formula & symmetry & system & functional & remark & result \\
\hline
TaPtPd4 & P2/m & - & DFT-r2SCAN & - & mean density of states in a window of roughly ±0.4 eV centred on E_F 0.552 states/eV per atom; maximum zone-centre phonon frequency ω_max of the modelled cell 215.6 cm^-1 \\
ScBi₅Ga₂O₂ & I4/mmm & - & DFT-PBEsol & - & mean density of states in a window of roughly ±0.4 eV centred on E_F 0.529 states/eV per atom; maximum zone-centre phonon frequency ω_max of the modelled cell 537.8 cm^-1 \\
CrCu₃Se₄ & P-43m & - & MS-B86bl & - & mean density of states in a window of roughly ±0.4 eV centred on E_F 0.390 states/eV per atom; spin polarisation of the electronic states near the Fermi level 55.95 %; maximum site-projected spin moment 1.707 Bohr magnetons \\
TiTa₂Nb₃N₆ & P3m1 & - & optPBE-vdW & - & mean density of states in a window of roughly ±0.4 eV centred on E_F 0.318 states/eV per atom \\
ZnTe & P63/mmc & - & WC & - & mean density of states in a window of roughly ±0.4 eV centred on E_F 0.372 states/eV per atom \\
Cd₃HgSn₄S₄ & Cm & uniaxial [001] strain of -1% & DFT-PBEsol & - & mean density of states in a window of roughly ±0.4 eV centred on E_F 0.233 states/eV per atom; strain energy E_s 0.242 meV per atom; uniaxial stress (tension positive) -0.350 GPa \\
VWTaO6 & P42nm & - & DFT-PBEsol & not the ground state & mean density of states in a window of roughly ±0.4 eV centred on E_F 0.393 states/eV per atom; spin polarisation of the electronic states near the Fermi level 12.90 %; maximum site-projected spin moment 0.853 Bohr magnetons \\
hexagonal HfB₂ & - & - & DFT-r2SCAN & - & mean density of states in a window of roughly ±0.4 eV centred on E_F 0.091 states/eV per atom; direction-averaged Drude plasma frequency 4.843 eV; intraband plasma energy for polarisation parallel to the basal plane 4.906 eV; c-axis Drude plasma frequency 4.715 eV; (ρλ)_avg over directions 21.55 10⁻¹⁶ Ω m²; resistivity–mean free path product in the basal plane 20.99 10⁻¹⁶ Ω m² \\
MgZr₂In & Fmmm & - & r2SCAN+SOC & - & mean density of states in a window of roughly ±0.4 eV centred on E_F 0.843 states/eV per atom \\
WIrNiSi₃ & Pmm2 & - & SG4 & - & mean density of states in a window of roughly ±0.4 eV centred on E_F 0.585 states/eV per atom \\
NiCoS2 & P-4m2 & +1% uniaxial strain along [100] & rVV10 & - & mean density of states in a window of roughly ±0.4 eV centred on E_F 1.011 states/eV per atom; maximum zone-centre phonon frequency ω_max of the modelled cell 319.6 cm^-1; maximum site-projected spin moment 1.305 Bohr magnetons; strain energy E_s 0.611 meV per atom; uniaxial stress (tension positive) 0.942 GPa \\
B6N5As & Pmm2 & - & SCAN & - & mean density of states in a window of roughly ±0.4 eV centred on E_F 0.026 states/eV per atom \\
Ti4ZrS5Se5 & P3m1 & - & r2SCAN+rVV10 & - & mean density of states in a window of roughly ±0.4 eV centred on E_F 0.264 states/eV per atom \\
La₆SnSiC₂ & Fm-3m & - & DFT-r2SCAN & - & mean density of states in a window of roughly ±0.4 eV centred on E_F 0.507 states/eV per atom; maximum zone-centre phonon frequency ω_max of the modelled cell 399.4 cm^-1 \\
ordered Ta₂.₅Nb₀.₅Si₂ & P4/m & - & DFT-PBEsol & - & mean density of states in a window of roughly ±0.4 eV centred on E_F 0.540 states/eV per atom; Hill-averaged shear modulus G_H 124.5 GPa; Young's modulus E in the Hill approximation 314.3 GPa; maximum zone-centre phonon frequency ω_max of the modelled cell 473.8 cm^-1; mixing energy relative to Nb₃Si₂ and Ta₃Si₂ in the P4/mbm structure 7.352 meV per atom; Hill-averaged Poisson ratio 0.262 \\
Rh10SnPb & C2/m & +2% uniaxial strain along [100], other dimensions held & DFT-HSE06 & - & mean density of states in a window of roughly ±0.4 eV centred on E_F 0.804 states/eV per atom; strain energy E_s 5.945 meV per atom; uniaxial stress (tension positive) 6.386 GPa \\
ordered Ba₂Zn₀.₅Cd₀.₅ & Cmmm & - & DFT-r2SCAN & - & mean density of states in a window of roughly ±0.4 eV centred on E_F 0.957 states/eV per atom \\
V₃Pd₂ & I4/mmm & - & r2SCAN+SOC & - & mean density of states in a window of roughly ±0.4 eV centred on E_F 0.854 states/eV per atom \\
Zr₃Sc₃Ru₂Pt₄ & I4/mmm & - & DFT (LDA) & - & mean density of states in a window of roughly ±0.4 eV centred on E_F 0.628 states/eV per atom \\
Ca₆MgCd₃Ga₂ & I4mm & - & DFT-PBEsol & - & mean density of states in a window of roughly ±0.4 eV centred on E_F 0.594 states/eV per atom; Hill-averaged shear modulus G_H 24.50 GPa; Young's modulus E in the Hill approximation 59.82 GPa; stiffness matrix element C11 73.83 GPa; stiffness matrix element C12 6.96 GPa; stiffness matrix element C13 27.21 GPa \\
MgMoSe₄ & P2/c & - & DFT-r2SCAN & - & mean density of states in a window of roughly ±0.4 eV centred on E_F 0.366 states/eV per atom \\
Nb2TaTiSi2 & Immm & - & OFR2 & - & mean density of states in a window of roughly ±0.4 eV centred on E_F 0.553 states/eV per atom \\
ZrV₂N₃ & P4/mmm & - & DFT (LDA) & - & mean density of states in a window of roughly ±0.4 eV centred on E_F 0.883 states/eV per atom; spin polarisation of the electronic states near the Fermi level 2.84 %; maximum site-projected spin moment 0.343 Bohr magnetons \\
V6Mo3W & Amm2 & - & HSEsol & - & mean density of states in a window of roughly ±0.4 eV centred on E_F 0.789 states/eV per atom; mixing energy relative to V₃W₂ and V₃Mo₂ in the I4/mmm structure 0.781 meV per atom \\